Computed values

Task: estimate the r²SCAN result for EuOsSi (P4/nmm).
Answer: Fermi-level density of states g(EF) in the presence of SOC 0.87 per eV per atom

Task: estimate the r²SCAN result for Ca4Ga2Sn5 (P2/m).
Answer: Fermi-level density of states g(EF) in the presence of SOC 0.39 per eV per atom

Q: What does r²SCAN give for AgAu2Zn2 (P4/mbm)?
A: The Fermi-level density of states g(EF) in the presence of SOC is 0.26 per eV per atom.

Q: What does r²SCAN give for Ti5CrIr4 (P4/mmm)?
A: The Fermi-level density of states g(EF) in the presence of SOC is 0.89 per eV per atom and the binding energy per atom relative to free atoms (SOC included) is 5.96 eV per atom.

Q: What does r²SCAN give for Zr2Ru5B2Sb (P4/mbm)?
A: The Fermi-level density of states g(EF) in the presence of SOC is 0.31 per eV per atom.

Q: What does r²SCAN+rVV10 give for TiTaTe4 (C2/m)?
A: The Fermi-level density of states g(EF) in the presence of SOC is 0.55 per eV per atom.

Task: estimate the r²SCAN+rVV10 result for Y3Sb2As (I4/mmm).
Answer: Fermi-level density of states g(EF) in the presence of SOC 0.11 per eV per atom

Q: What does r²SCAN give for Ni6RhPt (P4/mmm)?
A: The Fermi-level density of states g(EF) in the presence of SOC is 1.17 per eV per atom and the binding energy per atom relative to free atoms (SOC included) is 4.76 eV per atom.

Q: What does r²SCAN give for YbPtSi (Pnma)?
A: The Fermi-level density of states g(EF) in the presence of SOC is 1.89 per eV per atom.

Q: What does r²SCAN give for Zr3CTe (Cmcm)?
A: The Fermi-level density of states g(EF) in the presence of SOC is 0.29 per eV per atom.

Q: What does r²SCAN give for CaPt4Ag (F-43m)?
A: The Fermi-level density of states g(EF) in the presence of SOC is 0.46 per eV per atom.

Q: What does r²SCAN+U+rVV10 give for MnIBr2 (Cm)?
A: The Fermi-level density of states g(EF) in the presence of SOC is 0.59 per eV per atom.

Task: estimate the r²SCAN result for CaIrZnSn (Amm2).
Answer: Fermi-level density of states g(EF) in the presence of SOC 0.47 per eV per atom

Q: What does r²SCAN give for ErAu (Cmcm)?
A: The Fermi-level density of states g(EF) in the presence of SOC is 0.64 per eV per atom.

Task: estimate the r²SCAN result for Mg2Au8Sn (Immm).
Answer: Fermi-level density of states g(EF) in the presence of SOC 0.29 per eV per atom

Q: What does r²SCAN give for RhIrGe4 (C2/c)?
A: The Fermi-level density of states g(EF) in the presence of SOC is 0.40 per eV per atom.